Simulation summary

We ran HSE on Ba3Sc2Cu2O5Te2 in I4/mmm and found that its computed band gap is 2.3 eV. When CdHgSb4S8 in C2/m is calculated with HSE06+D3(BJ), the computed band gap is 1.4 eV. We ran optB88-vdW on ordered Ba0.75Sr0.25O in Pm-3m ([110], [001] shear strain component = +4.5%) and found that its computed band gap is 2.2 eV. We ran r2SCAN+D3(BJ) on Cs2SrPbCl6 in Fm-3m and found that its computed band gap is 4.8 eV. We ran N12-SX on Hf2SnSe6 in P-3m1 ((0001)-plane biaxial strain: +0.5%) and found that its computed band gap is 1.2 eV. We ran HISS on In2Al2NP3 in Pmm2 (-1.5% uniaxial strain along [010]) and found that its computed band gap is 1.2 eV. We ran GGA-PBEsol on gamma-TiAl in P4/mmm (-1% uniaxial strain along [001]) and found that its computed band gap is 0.0 eV. Experiment gives unstrained TiAl (phase not stated) a band gap of 0 eV (metallic, no gap). When YAlOSe2 in P4/nmm is calculated with HSE, the computed band gap is 2.2 eV. We ran HSE on infinite-layer CaFeO2 in P4/mmm (remark: doubtful) and found that its computed band gap is 0.7 eV. We ran HSE on Li4BaSb2 in R-3m and found that its computed band gap is 1.0 eV. We ran GW (G0W0@PBE) on L10 VIr in P4/mmm (+1% biaxial strain in the (100) plane) and found that its computed band gap is 0.0 eV. When Ti3TaN in Pm-3m (cell parameters taken from Hf3TaN) is calculated with HSE, the computed band gap is 0.0 eV. We ran HSE06+D3(BJ) on AgO2F6 in P-1 (external pressure of 1 GPa) (remark: doubtful: the cell isn't fully relaxed) and found that its computed band gap is 2.7 eV. We ran HSE on InGaTe in P3m1 (ε_[0001] = +1%, uniaxial) and found that its computed band gap is 0.0 eV. We ran r²SCAN on Zr2Ti3WC6 in P4/mmm and found that its computed band gap is 0.0 eV. When Cd4SnSe5 in I4/mmm is calculated with MS1, the computed band gap is 0.0 eV.